CaV2O6 (space group C2/m), -1.5% uniaxial strain along [010], other dimensions held / DFT-HSE06 / computed lowest direct bandgap 4.623 eV / strain energy Es 2.315 meV atom⁻¹ / axial stress under uniaxial loading (tensile positive) -2.664 GPa
Mo2Co (space group I4/mcm), -1.5% uniaxial strain along [110] / SevenNet-0 (machine-learned potential) / strain energy Es 0.930 meV atom⁻¹ / axial stress under uniaxial loading (tensile positive) -1.448 GPa